When monoclinic Ac2InCrS6 (P21/c) is calculated with DFT (r2SCAN), the Cr local moment is 2.76 Bohr magnetons. We ran r2SCAN+rVV10 on C4H10Cl2FeN2 (C2/c) and found that its Fe local moment is 3.42 Bohr magnetons and its Cl local moment is 0.07 Bohr magnetons. We ran DFT (r2SCAN) on monoclinic Ba4Sr3Ca2 (C2/m) and found that its Ca local moment is -0.05 Bohr magnetons. When trigonal KCdNpCl6 (P-31c) is calculated with r2SCAN+U, the Np local moment is 3.71 Bohr magnetons. When rhombohedral K3NpCl6 (R-3) is calculated with r2SCAN+rVV10, the Np local moment is 3.69 Bohr magnetons. We ran r2SCAN+U+rVV10 on tetragonal Rb3VCl7 (P4/mbm) and found that its V local moment is 0.96 Bohr magnetons. When hexagonal Sc6FeSb2 (P-62m) is calculated with DFT (r2SCAN), the Fe local moment is 2.38 Bohr magnetons. When monoclinic HfFe2Pd8 (C2/m) is calculated with DFT (r2SCAN), the Hf local moment is -0.10 Bohr magnetons and the Fe local moment is 3.45 Bohr magnetons. We ran DFT (r2SCAN) on LiCe2Ir4Si3 (P-4m2) and found that its Ce local moment is 0.76 Bohr magnetons. We ran DFT (r2SCAN) on B2 HfCo (Pm-3m) and found that its Hf local moment is -0.18 Bohr magnetons and its Co local moment is 1.44 Bohr magnetons. We ran r2SCAN+rVV10 on orthorhombic CsPu2Br5 (Immm) and found that its Pu local moment is 5.49 Bohr magnetons. When monoclinic KCuScCl6 (C2) is calculated with r2SCAN+rVV10, the Cu local moment is 0.59 Bohr magnetons. We ran DFT (r2SCAN) on monoclinic CrTi2Te4 (C2/m) and found that its Cr local moment is 3.63 Bohr magnetons and its Ti local moment is 1.04 Bohr magnetons. We ran r2SCAN+rVV10 on Ba2AgPuS5 (Cmc21) and found that its Ag local moment is -0.07 Bohr magnetons and its Pu local moment is 3.98 Bohr magnetons. When orthorhombic PuOCl2 (Immm) is calculated with r2SCAN+rVV10, the Pu local moment is 3.44 Bohr magnetons and the O local moment is -0.12 Bohr magnetons. We ran r2SCAN+U on RbCr3F9 (P6/mmm) and found that its Cr local moment is 2.71 Bohr magnetons. When monoclinic Na2CeScSe4 (P2/m) is calculated with r2SCAN+rVV10, the Ce local moment is 1.00 Bohr magnetons. When tetragonal CoAl2 (I4/mmm) is calculated with DFT (r2SCAN), the Co local moment is 1.10 Bohr magnetons. When monoclinic Pu(TeO3)2 (P21/c) is calculated with DFT (r2SCAN), the Pu local moment is 3.55 Bohr magnetons. When orthorhombic Rh2FeSi (Cmcm) is calculated with DFT (r2SCAN), the Rh local moment is 0.40 Bohr magnetons and the Fe local moment is 3.38 Bohr magnetons. We ran DFT (r2SCAN) on rhombohedral LiPb2MnO6 (R3) and found that its Mn local moment is 2.34 Bohr magnetons. We ran DFT (r2SCAN) on Cs3Rb2IrO6 (C2/m) and found that its Ir local moment is 0.77 Bohr magnetons. We ran r2SCAN+U+rVV10 on monoclinic CrNp2Cl8 (C2/m) and found that its Cr local moment is -3.45 Bohr magnetons and its Np local moment is 3.66 Bohr magnetons. When NaAuNpSe3 (Cmcm) is calculated with r2SCAN+rVV10, the Au local moment is -0.05 Bohr magnetons and the Np local moment is 3.12 Bohr magnetons.